NbVO<sub>5</sub> (space group Pnma) / G0W0 from r2SCAN (with r2SCAN's spin-orbit coupling added) / theoretical least direct gap by G0W0 with spin-orbit coupling: 3.54 eV / theoretical excess of the least direct gap over the band gap by G0W0 with spin-orbit coupling: 0.04 eV
Ba<sub>2</sub>SiS<sub>4</sub> (space group Pnma) / G0W0 from r2SCAN (with r2SCAN's spin-orbit coupling added) / theoretical least direct gap by G0W0 with spin-orbit coupling: 4.90 eV / theoretical excess of the least direct gap over the band gap by G0W0 with spin-orbit coupling: 0.00 eV
MgCdSi<sub>2</sub>As<sub>4</sub> (space group I-4) / G0W0 from r2SCAN (with r2SCAN's spin-orbit coupling added) / theoretical least direct gap by G0W0 with spin-orbit coupling: 2.07 eV / theoretical excess of the least direct gap over the band gap by G0W0 with spin-orbit coupling: 0.03 eV
Au<sub>2</sub>InGaO<sub>4</sub> (space group P-3m1) / G0W0 from r2SCAN (with r2SCAN's spin-orbit coupling added) / theoretical least direct gap by G0W0 with spin-orbit coupling: 2.56 eV / theoretical excess of the least direct gap over the band gap by G0W0 with spin-orbit coupling: 1.54 eV
MgCdSi<sub>2</sub>P<sub>4</sub> (space group I-4) / G0W0 from r2SCAN (with r2SCAN's spin-orbit coupling added) / theoretical least direct gap by G0W0 with spin-orbit coupling: 2.31 eV / theoretical excess of the least direct gap over the band gap by G0W0 with spin-orbit coupling: 0.00 eV
YSb<sub>3</sub>Se<sub>6</sub> (space group P2<sub>1</sub>/m) / G0W0 from r2SCAN (with r2SCAN's spin-orbit coupling added) / theoretical least direct gap by G0W0 with spin-orbit coupling: 1.12 eV / theoretical excess of the least direct gap over the band gap by G0W0 with spin-orbit coupling: 0.05 eV
CaIn2Se4 (space group Cccm) / G0W0 from r2SCAN (with r2SCAN's spin-orbit coupling added) / theoretical least direct gap by G0W0 with spin-orbit coupling: 2.92 eV / theoretical excess of the least direct gap over the band gap by G0W0 with spin-orbit coupling: 0.13 eV
VO(PO4) (space group P4/nmm) / G0W0 from r2SCAN / theoretical least direct gap by G0W0 with spin-orbit coupling: 3.81 eV / theoretical excess of the least direct gap over the band gap by G0W0 with spin-orbit coupling: 0.28 eV
half-Heusler ZrPdSn / G0W0 from r2SCAN (with r2SCAN's spin-orbit coupling added) / theoretical least direct gap by G0W0 with spin-orbit coupling: 1.36 eV / theoretical excess of the least direct gap over the band gap by G0W0 with spin-orbit coupling: 0.73 eV
Be<sub>2</sub>Ge<sub>2</sub>As<sub>3</sub>P (space group C2) / G0W0 from r2SCAN (with r2SCAN's spin-orbit coupling added) / theoretical least direct gap by G0W0 with spin-orbit coupling: 1.83 eV / theoretical excess of the least direct gap over the band gap by G0W0 with spin-orbit coupling: 0.39 eV
Ga<sub>2</sub>MoO<sub>6</sub> (space group P4<sub>2</sub>/mnm) / G0W0 from r2SCAN (with r2SCAN's spin-orbit coupling added) / theoretical least direct gap by G0W0 with spin-orbit coupling: 2.03 eV / theoretical excess of the least direct gap over the band gap by G0W0 with spin-orbit coupling: 0.00 eV
RbAu<sub>3</sub>Se<sub>2</sub> (space group P-3m1) / G0W0 from r2SCAN (with r2SCAN's spin-orbit coupling added) / theoretical least direct gap by G0W0 with spin-orbit coupling: 2.60 eV / theoretical excess of the least direct gap over the band gap by G0W0 with spin-orbit coupling: 0.54 eV
ullmannite-type IrSbSe (space group P213) / G0W0 from r2SCAN (with r2SCAN's spin-orbit coupling added) / theoretical least direct gap by G0W0 with spin-orbit coupling: 1.89 eV / theoretical excess of the least direct gap over the band gap by G0W0 with spin-orbit coupling: 0.25 eV
CsLaZnS<sub>3</sub> (space group Cmcm) / G0W0 from r2SCAN (with r2SCAN's spin-orbit coupling added) / theoretical least direct gap by G0W0 with spin-orbit coupling: 4.22 eV / theoretical excess of the least direct gap over the band gap by G0W0 with spin-orbit coupling: 0.00 eV
Ga<sub>4</sub>SnSb<sub>2</sub>Se (space group I-42m) / G0W0 from r2SCAN (with r2SCAN's spin-orbit coupling added) / theoretical least direct gap by G0W0 with spin-orbit coupling: 0.49 eV / theoretical excess of the least direct gap over the band gap by G0W0 with spin-orbit coupling: 0.00 eV
MgCdZn<sub>2</sub>S<sub>4</sub> (space group I-4) / G0W0 from r2SCAN (with r2SCAN's spin-orbit coupling added) / theoretical least direct gap by G0W0 with spin-orbit coupling: 3.70 eV / theoretical excess of the least direct gap over the band gap by G0W0 with spin-orbit coupling: 0.00 eV
GeSb<sub>2</sub>Se<sub>4</sub> (space group R-3m) / G0W0 from r2SCAN (with r2SCAN's spin-orbit coupling added) / theoretical least direct gap by G0W0 with spin-orbit coupling: 0.42 eV / theoretical excess of the least direct gap over the band gap by G0W0 with spin-orbit coupling: 0.00 eV
wurtzite-derived Mg<sub>2</sub>PN<sub>3</sub> / G0W0 from r2SCAN / theoretical least direct gap by G0W0 with spin-orbit coupling: 6.60 eV / theoretical excess of the least direct gap over the band gap by G0W0 with spin-orbit coupling: 0.77 eV
KGe<sub>3</sub>As<sub>3</sub> (space group Pnma) / G0W0 from r2SCAN (with r2SCAN's spin-orbit coupling added) / theoretical least direct gap by G0W0 with spin-orbit coupling: 1.81 eV / theoretical excess of the least direct gap over the band gap by G0W0 with spin-orbit coupling: 0.07 eV
spinel CdSc<sub>2</sub>Se<sub>4</sub> / G0W0 from r2SCAN (with r2SCAN's spin-orbit coupling added) / theoretical least direct gap by G0W0 with spin-orbit coupling: 1.71 eV / theoretical excess of the least direct gap over the band gap by G0W0 with spin-orbit coupling: 0.00 eV
Ga<sub>4</sub>Sb<sub>3</sub>As (space group I-42m) / G0W0 from r2SCAN (with r2SCAN's spin-orbit coupling added) / theoretical least direct gap by G0W0 with spin-orbit coupling: 0.65 eV / theoretical excess of the least direct gap over the band gap by G0W0 with spin-orbit coupling: 0.00 eV
Li<sub>2</sub>In<sub>2</sub>GeSe<sub>6</sub> (space group Cc) / G0W0 from r2SCAN (with r2SCAN's spin-orbit coupling added) / theoretical least direct gap by G0W0 with spin-orbit coupling: 2.64 eV / theoretical excess of the least direct gap over the band gap by G0W0 with spin-orbit coupling: 0.00 eV
BiScSe<sub>3</sub> (space group P2<sub>1</sub>/m) / G0W0 from r2SCAN (with r2SCAN's spin-orbit coupling added) / theoretical least direct gap by G0W0 with spin-orbit coupling: 1.72 eV / theoretical excess of the least direct gap over the band gap by G0W0 with spin-orbit coupling: 0.49 eV
Tl<sub>2</sub>SnSeS<sub>2</sub> (space group C2/m) / G0W0 from r2SCAN (with r2SCAN's spin-orbit coupling added) / theoretical least direct gap by G0W0 with spin-orbit coupling: 1.64 eV / theoretical excess of the least direct gap over the band gap by G0W0 with spin-orbit coupling: 0.00 eV